Computed values

Calculations on monoclinic In$_2$LiSr$_3$ [#10] with HSE03 yield a mean density of states in a window of roughly ±0.4 eV centred on E$_F$ of 0.658 states/eV per atom.
With r²SCAN, we obtain for hexagonal InAu$_2$Ca [#194] an atomic volume of 22.2 Å3/atom.
With r²SCAN, we obtain for the tetragonal CuLa$_3$ (110) surface [#123] (thickness t = 7.7 Å) a surface formation energy of 0.76 J/m².
Calculations on Nb2Mo3 [P4/mmm] with r²SCAN yield a mean density of states in a window of roughly ±0.4 eV centred on E$_F$ of 0.586 states/eV per atom.
With GGA-PBEsol, we obtain for the tetragonal MgCa$_4$ (001) surface [#114] (thickness t = 11.5 Å) a surface formation energy of 0.63 J/m².
Calculations on a neutral iodine vacancy (V$_{I}$) in monoclinic Ag$_2$H$_2$OFI [#4] (periodic cell with 28 atoms) with HSE yield a calculated energy separation between the highest filled and lowest empty states of 0.000 eV.
With r2SCAN+D3(BJ)-ATM, we obtain for an isolated sheet of trigonal GeBiTe$_3$ [#162] (1 layer thick) a cleavage energy of 0.23 J/m².
With r2SCAN+SOC, we obtain for a neutral aluminum interstitial (Al$_{i}$) in trigonal AlNiPdHf [#164] (relative to the pure elements, supercell of 32 atoms) (remark: doubtful: it includes the strain energy of another functional's geometry) an energy of formation of 0.19 eV.
With HSE06+D3, we obtain for an isolated sheet of trigonal ordered HfS$_{1.5}$Se$_{0.5}$ [#164] (1 layer thick) an ionization potential of 6.69 eV.
Calculations on monoclinic ordered CuTe$_{0.5}$Se$_{1.5}$ [#9] with HSE12 yield a calculated E$_g$^dir of 1.742 eV and a direction-averaged hole mass m$_h$ (harmonic mean) of 1.283 m₀.
With AM05, we obtain for substitutional sulfur on the oxygen site (S$_{O}$) (3-fold site) in fergusonite lutetium orthoniobate (sublattice concentration 1/16) a calculated largest energy gap near the Fermi level of 2.532 eV and a calculated energy separation between the highest filled and lowest empty states of 2.532 eV.
With HSE, we obtain for the monoclinic silver metaborate (001) surface [#15] (thickness t = 11.4 Å) an ionization potential of 7.34 eV.
With optPBE-vdW, we obtain for the (110) surface of NbReS2Te2 [Imm2] (15.3 Å film) an electron work function of 4.88 eV.
Calculations on triclinic ordered Hf$_{0.5}$Ti$_{0.5}$Te$_3$ [#1] with SG4 (remark: doubtful: it includes the strain energy of another functional's geometry) yield a ΔH$_{mix}$ relative to HfTe$_3$ (P21/m) and TiTe$_3$ (P21/m) of 4.954 meV atom⁻¹.
With PET-OMat-S (machine-learned potential), we obtain for the (101) surface of Ta5Nb4Pt [P4/mmm] (9.6 Å film) a surface formation energy of 2.42 J/m².
With HSE, we obtain for orthorhombic CuBa$_2$F$_6$ [#64] a largest local spin magnetic moment μ$_{spin}$ of 0.806 μ_B.
Calculations on substitutional antimony on the tantalum site (Sb$_{Ta}$) in gamma′-Co$_3$Ta (sublattice concentration 1/8) with PBEsol+DMFT yield a largest local d moment surviving at long times in the paramagnet of 0.230 μ_B and a max. d-shell μ$_{inst}$ of 1.447 μ_B.
With r²SCAN, we obtain for Mn substituting for Fe in LiFeSi2O6 [C2/c] (1 in 4) (remark: not the ground state) a calculated largest energy gap near the Fermi level of 0.919 eV and a calculated energy separation between the highest filled and lowest empty states of 0.919 eV.
With r2SCAN+D3(BJ), we obtain for substitutional selenium on the iodine site (Se$_{I}$) in monoclinic InTeI [#12] (sublattice concentration 1/12) a net magnetic moment of the simulation cell (spin only) of 1 μ_B and a largest local spin magnetic moment μ$_{spin}$ of 0.570 μ_B.
With PET-OMat-S (machine-learned potential), we obtain for substitutional potassium on the barium site (K$_{Ba}$) (12-fold site) in rhombohedral IrSr$_6$Ba$_8$ [#148] (sublattice concentration 1/16) a substitutional energy of 0.18 eV.
Calculations on the tetragonal Zn$_4$ScLa$_3$ (110) surface [#123] (thickness t = 12.3 Å) with GGA-PBEsol yield a mean density of states in a window of roughly ±0.2 eV centred on E$_F$ of 1.012 states/eV per atom.
With HSE, we obtain for InGa2BAs4 [Cm] a min. internuclear distance of 2.072 Å.
Calculations on a sheet of Mo5S7SeTe2 [Cm] (1 layer) with rVV10 yield a cleavage energy of 0.45 J/m².
Calculations on the orthorhombic BiCaLi (100) surface [#62] (thickness t = 15.4 Å) with GGA-PBEsol yield a surface formation energy of 0.91 J/m².
With optB88-vdW, we obtain for monoclinic AlBa$_2$SiP [#11] a calculated band gap of 0.20 eV.
Calculations on substitutional rhenium on the zinc site (Re$_{Zn}$) (site 2 of 4) in 8H-zinc monosulfide [#186] (sublattice concentration 1/24) with HSE yield a calculated energy separation between the highest filled and lowest empty states of 1.143 eV, a net magnetic moment of the simulation cell (spin only) of 1 μ_B and a largest local spin magnetic moment μ$_{spin}$ of 0.654 μ_B.
With PET-MAD-S 1.6 (machine-learned potential), we obtain for the (110) surface of ZrAu2Ga [Fm-3m] (9.3 Å film) a surface formation energy of 1.12 J/m².
With r²SCAN, we obtain for substitutional silicon on the gallium site (Si$_{Ga}$) in trigonal ordered Ga$_{0.25}$Al$_{0.75}$Sb [#156] (sublattice concentration 1/4) an a of 4.362 Å, a lattice constant c of 14.28 Å, an average distance from the dopant site to its 4 nearest neighbors of 2.656 Å and a volume change per atom of 0.077 %.
With HSE06+D3(BJ), we obtain for substitutional antimony on the molybdenum site (Sb$_{Mo}$) in hexagonal VMoS$_2$Se$_2$ [#187] (sublattice concentration 1/4) (remark: doubtful) a net magnetic moment of the simulation cell (spin only) of 6.687 μ_B.
Calculations on the monoclinic Ge$_6$SiC (010) surface [#8] (thickness t = 9.4 Å) with GGA-PBEsol yield a mean density of states in a window of roughly ±0.2 eV centred on E$_F$ of 0.236 states/eV per atom.
With r2SCAN+SOC, we obtain for hexagonal Sc$_5$Sb$_3$S [#193] a formation energy per atom of -1.30 eV/atom.
With PBEsol+DMFT, we obtain for cubic iron monoaluminide [#221] a largest local d moment surviving at long times in the paramagnet of 0.566 μ_B and a max. d-shell μ$_{inst}$ of 1.727 μ_B.